First-principles data

Li2ScTaS4 [P2/m] was studied in DFT-PBE, where its mass per unit volume equals 4.519 g/cm3, its mean nearest-neighbor separation equals 2.543 angstrom, its unit-cell parameter a equals 6.134 angstrom, its cell parameter along the b axis equals 3.496 angstrom, its unit-cell parameter c equals 6.307 angstrom and its conventional unit-cell parameter β equals 90.27 °. Within DFT-PBE, BiRuO₃ [R3c] is found to have a mass per unit volume of 9.640 g/cm3, a mean nearest-neighbor separation of 2.128 angstrom, a unit-cell parameter a of 5.794 angstrom, a unit-cell parameter c of 12.73 angstrom and an average of the 6 shortest interatomic distances from the Ru site of 2.071 angstrom. InGaAl2O6 [R3] (R3 order with 62% unlike pairs) was studied in DFT-r2SCAN, where its mass per unit volume equals 5.702 g/cm3, its mean nearest-neighbor separation equals 1.911 angstrom, its unit-cell parameter a equals 5.007 angstrom and its unit-cell parameter c equals 26.92 angstrom. Within DFT-PBEsol, Y2Ta2O9 [C2/m] is found to have a mass per unit volume of 6.384 g/cm3, a mean nearest-neighbor separation of 1.981 angstrom, a unit-cell parameter a of 15.29 angstrom, a cell parameter along the b axis of 3.809 angstrom, a unit-cell parameter c of 6.522 angstrom and a conventional unit-cell parameter β of 110.5 °. Within DFT-r2SCAN, Nb₄C₃N [P6̄m2] is found to have a mass per unit volume of 7.692 g/cm3 and a mean nearest-neighbor separation of 2.255 angstrom. SnCO₄ [C2] was studied in DFT-PBE, where its mass per unit volume equals 3.978 g/cm3, its mean nearest-neighbor separation equals 1.534 angstrom, its unit-cell parameter a equals 4.735 angstrom, its cell parameter along the b axis equals 8.292 angstrom, its unit-cell parameter c equals 8.290 angstrom and its conventional unit-cell parameter β equals 92.74 °. Within DFT-PBEsol, LiAlSn2O6 [R3] is found to have a mass per unit volume of 5.751 g/cm3, a mean nearest-neighbor separation of 1.967 angstrom, a unit-cell parameter a of 5.195 angstrom, a unit-cell parameter c of 13.61 angstrom and an average of the 3 shortest interatomic distances from the Li site of 2.027 angstrom. cubic Laves phase CaNi₂ ((001)-plane biaxial strain: -1.2%) was studied in DFT-PBE, where its mass per unit volume equals 5.670 g/cm3, its mean nearest-neighbor separation equals 2.662 angstrom, its shortest center-to-vertex distance in the Ni coordination polyhedron equals 2.515 angstrom, its distance from nickel to the furthest atom in its first coordination sphere equals 2.546 angstrom and its strain perpendicular to the (001) plane equals 1.198 %. Within DFT-PBE, BaCaSi4 [P-3m1] is found to have a mass per unit volume of 3.429 g/cm3, a mean nearest-neighbor separation of 2.671 angstrom, a unit-cell parameter a of 3.990 angstrom, a unit-cell parameter c of 10.18 angstrom and an average of the 6 shortest interatomic distances from the Ca site of 3.052 angstrom. Within DFT-PBEsol, Ag₃Co₃Sn₂ [P4mm] is found to have a mass per unit volume of 9.972 g/cm3, a mean nearest-neighbor separation of 2.613 angstrom, a unit-cell parameter a of 4.020 angstrom, a unit-cell parameter c of 7.603 angstrom and a mean radius of the first coordination shell around the cobalt site of 2.697 angstrom. C₇Si [P3m1] was studied in DFT-PBEsol, where its mass per unit volume equals 3.443 g/cm3, its mean nearest-neighbor separation equals 1.572 angstrom, its unit-cell parameter a equals 2.654 angstrom, its unit-cell parameter c equals 8.871 angstrom and its average of the 4 shortest interatomic distances from the C site equals 1.622 angstrom. Within PBE+D3(BJ), NbSTe [P6̄m2] (P6̄m2-type order, 5% pairs of dissimilar atoms) is found to have a mass per unit volume of 6.423 g/cm3, a mean nearest-neighbor separation of 2.597 angstrom, a unit-cell parameter a of 3.447 angstrom and a unit-cell parameter c of 25.38 angstrom. Au₆BSi₂ [P6̄2m] was studied in DFT-PBE, where its mass per unit volume equals 13.37 g/cm3, its mean nearest-neighbor separation equals 2.504 angstrom, its unit-cell parameter a equals 8.002 angstrom, its unit-cell parameter c equals 2.797 angstrom and its mean radius of the first coordination shell around the gold site equals 2.964 angstrom. alpha-quartz SiO₂ [P3₁21] was studied in DFT-PBE, where its mass per unit volume equals 2.476 g/cm3, its mean nearest-neighbor separation equals 1.625 angstrom, its unit-cell parameter a equals 5.029 angstrom, its unit-cell parameter c equals 5.518 angstrom and its minimum pair distance r_min around Si sites equals 1.625 angstrom. Experimentally, SiO2 (P3121) has a density of 2.6 g/cm³ (quartz, citrine variety) and a = 4.9, c = 5.397 Å (α-quartz, single crystal). Within DFT-PBEsol, Ta2CrC3 [Immm] is found to have a mass per unit volume of 12.08 g/cm3, a mean nearest-neighbor separation of 2.147 angstrom, a unit-cell parameter a of 3.095 angstrom, a cell parameter along the b axis of 4.367 angstrom, a unit-cell parameter c of 9.152 angstrom and an average of the 6 shortest interatomic distances from the Cr site of 2.151 angstrom. antifluorite Na₂S [Fm3̄m] was studied in DFT-PBEsol, where its mass per unit volume equals 1.882 g/cm3, its mean nearest-neighbor separation equals 2.817 angstrom, its unit-cell parameter a equals 6.506 angstrom and its average of the 4 shortest interatomic distances from the Na site equals 2.817 angstrom. As measured, it has a density of 1.856 g/cm³ (C1) and a = 6.53 Å (fluorite, X-ray diffraction).